DFT results

compound; case; method; remark; infrared intensity (per cell, field normal to the surface) [km/mol]
α-cristobalite SiO2(101) surface with 4.9 single silanol groups per nm²; "band of the Hf-O stretch of OH bonded to Hf (mixed with the bend of OH bonded to Hf; the 2nd highest in wavenumber of 3 such; one mode per cell) at the reacting site before the step Hf-O-H* + ZrCl4 → Hf-O-ZrCl3* + HCl (earlier: HfCl4 binds at O-H and loses Cl as HCl, then H2O replaces the grafted group's Cl with OH, releasing HCl (three times)), 1.6 nm² cell"; r2SCAN+rVV10; "not checked against measurements; less sure, as it couples to atoms that were held"; 0.9
H/Si(001)-(2×1); "band of the Ge-B stretch of BH2 bonded to two Ge (mixed with the skeletal bend at Ge bonded to B, Ge and two Si; the lower in wavenumber of 2 such; one mode per cell) at the reacting site after the step BH3(g) + H* → BH2* + H2(g) (at a surface Ge atom next to Ge), 2.4 nm² cell"; r2SCAN+rVV10; "not checked against measurements; this method's intensities are noisy on Si and Ge, and weak ones by twofold or more; the product may have lower forms"; 0.0